DFT-r2SCAN gives orthorhombic Ba8RhAu2Ga in Cmmm an absorption of a small sphere in water (400 to 700 nm) of 44 μm²/μm³ and an absorption of a small sphere in water (700 to 1350 nm) of 7.5 μm²/μm³.
DFT-r2SCAN gives tetragonal LaScPd in P4/nmm an absorption of a small sphere in water (400 to 700 nm) of 21 μm²/μm³ and an absorption of a small sphere in water (700 to 1350 nm) of 5.6 μm²/μm³.
DFT-r2SCAN gives monoclinic La3Mg7Pt4 in C2/m an absorption of a small sphere in water (400 to 700 nm) of 24 μm²/μm³ and an absorption of a small sphere in water (700 to 1350 nm) of 4.9 μm²/μm³.
r2SCAN+rVV10 gives rhombohedral SrCaIrSi in R3m an absorption of a small sphere in water (400 to 700 nm) of 31 μm²/μm³ and an absorption of a small sphere in water (700 to 1350 nm) of 11 μm²/μm³.
DFT-r2SCAN gives rhombohedral Sc4Rh2CuIn in R-3m an absorption of a small sphere in water (400 to 700 nm) of 19 μm²/μm³ and an absorption of a small sphere in water (700 to 1350 nm) of 9.4 μm²/μm³.
r2SCAN+rVV10 gives monoclinic CuTe2Se2 in C2/c an absorption of a small sphere in water (400 to 700 nm) of 12 μm²/μm³ and an absorption of a small sphere in water (700 to 1350 nm) of 4.7 μm²/μm³.
DFT-r2SCAN predicts that orthorhombic V2FeRh3 in Cmmm has an absorption of a small sphere in water (400 to 700 nm) of 7.9 μm²/μm³ and an absorption of a small sphere in water (700 to 1350 nm) of 2.7 μm²/μm³.
r2SCAN+rVV10 predicts that TiSnSe3 in P21/m has an absorption of a small sphere in water (400 to 700 nm) of 12 μm²/μm³ and an absorption of a small sphere in water (700 to 1350 nm) of 5.3 μm²/μm³.